With rev-vdW-DF2//r2SCAN+rVV10, we obtain for the reaction O-H* + O-Hf(NEtMe)3* → (O)2Hf(NEtMe)2* + HNEtMe (later ligand exchange; following O-H* + Hf(NEtMe)4 → O-Hf(NEtMe)3* + HNEtMe; the grafted Hf is bonded to one O of the surface) on Si(100)-(2×1) with one OH and one H per dimer, all OH on the same side of the dimer row (lateral cell area of 1.18 nm²) (remark: r2SCAN+rVV10 missed its lab check on barriers; may be largely strain) an activation barrier of 0.19 eV, a ΔE‡_rev (adsorbed products) of 1.10 eV and a ΔE‡_overall, largest rise from any state to a subsequent one, desorption step included of 0.87 eV.

Calculations on the reaction O-H* + Ru(acac)2(CO)2 → O-Ru(acac)(CO)2* + Hacac (Ru(acac)2(CO)2 = bis(acetylacetonato)dicarbonylruthenium) on amorphous SiO2 with 4.1 OH per nm² (1.45 nm² cell) with HSE06-D3(BJ)//r2SCAN+rVV10 (remark: r2SCAN+rVV10 missed its lab check on barriers; an approximate top, which may be no true saddle; crowded by its periodic images; one patch of a glass that a learned potential made; the saddle may be that of another motion; the slab has a lower form) yield an energy barrier with respect to the adsorbed state of 0.98 eV and a transition-state energy relative to the separated reactants of -0.40 eV.

With r2SCAN+rVV10, we obtain for the reaction O-H* + HfCp2Cl2 → O-Hf(C5H5)Cl2* + CpH (HfCp2Cl2 = dichlorobis(cyclopentadienyl)hafnium) on OH/NH-covered β-Si₃N₄(0001), with 6.0 OH nm⁻² and 6.0 NH nm⁻² (slab cell with a surface area of 1.50 nm²) (remark: this method missed its lab check on barriers; the slab has a lower form) an energy barrier with respect to the adsorbed state of 1.65 eV and a transition-state energy relative to the separated reactants of 0.86 eV.

Calculations on the reaction PH2(tBu) → PH(tBu)* + H* (PH2(tBu) = (tert-butyl)phosphine) on bare Si0.5Ge0.5(100), with buckled dimers (p(2×2)) (1.22 nm² cell) with optB88-vdW//r2SCAN+rVV10 (remark: r2SCAN+rVV10 missed its lab check on barriers; a lower path may exist; one random arrangement of the alloy) yield an energy barrier with respect to the adsorbed state of 0.91 eV and a transition-state energy relative to the separated reactants of -0.70 eV.